DFT results

Compound & Symmetry & Functional & Result \\
\hline
V$_{3}$Mn$_{2}$Rh & P4/mmm, No. 123 & r2SCAN & interband contribution to ε$_{2}$ at 3 eV 20; interband contribution to ε$_{2}$ at 5 eV 11 \\
MnCo$_{3}$H$_{4}$ & Pm$\bar{3}$m, No. 221 & r2SCAN & interband contribution to ε$_{2}$ at 0.5 eV 33; interband contribution to ε$_{2}$ at 0.75 eV 20; interband contribution to ε$_{2}$ at 1 eV 11; interband contribution to ε$_{2}$ at 1.25 eV 16; interband contribution to ε$_{2}$ at 1.5 eV 20; interband contribution to ε$_{2}$ at 2 eV 34 \\
NiPt$_{2}$In$_{4}$ & R$\bar{3}$m, No. 166 & r2SCAN & interband contribution to ε$_{2}$ at 3 eV 12; interband contribution to ε$_{2}$ at 5 eV 5.1 \\
LaMgNiAl & Cmc2$_{1}$, No. 36 & r2SCAN & interband contribution to ε$_{2}$ at 0.5 eV 54; interband contribution to ε$_{2}$ at 0.75 eV 42; interband contribution to ε$_{2}$ at 1 eV 33; interband contribution to ε$_{2}$ at 1.25 eV 28; interband contribution to ε$_{2}$ at 1.5 eV 26; interband contribution to ε$_{2}$ at 2 eV 26 \\
Ba$_{2}$MgAg$_{6}$Ga & R$\bar{3}$m, No. 166 & r2SCAN & interband contribution to ε$_{2}$ at 0.5 eV 78; interband contribution to ε$_{2}$ at 0.75 eV 60; interband contribution to ε$_{2}$ at 1 eV 34; interband contribution to ε$_{2}$ at 1.25 eV 24; interband contribution to ε$_{2}$ at 1.5 eV 20; interband contribution to ε$_{2}$ at 2 eV 11 \\
Zr$_{3}$SiC$_{2}$ & P6$_{3}$/mmc, No. 194 & r2SCAN & interband contribution to ε$_{2}$ at 0.5 eV 20; interband contribution to ε$_{2}$ at 0.75 eV 16; interband contribution to ε$_{2}$ at 1 eV 19; interband contribution to ε$_{2}$ at 1.25 eV 22; interband contribution to ε$_{2}$ at 1.5 eV 26; interband contribution to ε$_{2}$ at 2 eV 19 \\
Dy$_{2}$InGe$_{2}$ & P4/mbm, No. 127 & r2SCAN & interband contribution to ε$_{2}$ at 0.5 eV 31; interband contribution to ε$_{2}$ at 0.75 eV 26; interband contribution to ε$_{2}$ at 1 eV 28; interband contribution to ε$_{2}$ at 1.25 eV 29; interband contribution to ε$_{2}$ at 1.5 eV 25; interband contribution to ε$_{2}$ at 2 eV 26 \\
Ca$_{3}$Au$_{4}$In$_{2}$ & C2/m, No. 12 & r2SCAN & interband contribution to ε$_{2}$ at 0.5 eV 54; interband contribution to ε$_{2}$ at 0.75 eV 47; interband contribution to ε$_{2}$ at 1 eV 37; interband contribution to ε$_{2}$ at 1.25 eV 20; interband contribution to ε$_{2}$ at 1.5 eV 15; interband contribution to ε$_{2}$ at 2 eV 15 \\
DyRhSn & P$\bar{6}$2m, No. 189 & r2SCAN & interband contribution to ε$_{2}$ at 0.5 eV 36; interband contribution to ε$_{2}$ at 0.75 eV 20; interband contribution to ε$_{2}$ at 1 eV 18; interband contribution to ε$_{2}$ at 1.25 eV 16; interband contribution to ε$_{2}$ at 1.5 eV 19; interband contribution to ε$_{2}$ at 2 eV 17 \\
Sc$_{2}$TiN$_{3}$ & I4/mmm, No. 139 & r2SCAN & interband contribution to ε$_{2}$ at 0.5 eV 0.81; interband contribution to ε$_{2}$ at 0.75 eV 1.0; interband contribution to ε$_{2}$ at 1 eV 0.74; interband contribution to ε$_{2}$ at 1.25 eV 0.61; interband contribution to ε$_{2}$ at 1.5 eV 0.77; interband contribution to ε$_{2}$ at 2 eV 1.3 \\
YAgGe & P$\bar{6}$2m, No. 189 & r2SCAN & interband contribution to ε$_{2}$ at 0.5 eV 12; interband contribution to ε$_{2}$ at 0.75 eV 12; interband contribution to ε$_{2}$ at 1 eV 19; interband contribution to ε$_{2}$ at 1.25 eV 23; interband contribution to ε$_{2}$ at 1.5 eV 22; interband contribution to ε$_{2}$ at 2 eV 18 \\
Sr$_{2}$Cu$_{3}$In & Fmmm, No. 69 & r2SCAN & interband contribution to ε$_{2}$ at 3 eV 6.1; interband contribution to ε$_{2}$ at 5 eV 2.6 \\
Ni$_{3}$Au$_{2}$Zn$_{4}$ & C2/m, No. 12 & r2SCAN & interband contribution to ε$_{2}$ at 3 eV 13; interband contribution to ε$_{2}$ at 5 eV 6.9 \\
W$_{4}$Mo$_{3}$ & C2/m, No. 12 & r2SCAN & interband contribution to ε$_{2}$ at 0.5 eV 29; interband contribution to ε$_{2}$ at 0.75 eV 28; interband contribution to ε$_{2}$ at 1 eV 22; interband contribution to ε$_{2}$ at 1.25 eV 18; interband contribution to ε$_{2}$ at 1.5 eV 20; interband contribution to ε$_{2}$ at 2 eV 29 \\
SrCu$_{3}$ & Pmmn, No. 59 & r2SCAN & interband contribution to ε$_{2}$ at 3 eV 6.2; interband contribution to ε$_{2}$ at 5 eV 3.4 \\
Ba$_{2}$Sn$_{3}$Ge$_{2}$ & C2/m, No. 12 & r2SCAN & interband contribution to ε$_{2}$ at 3 eV 18; interband contribution to ε$_{2}$ at 5 eV 6.5 \\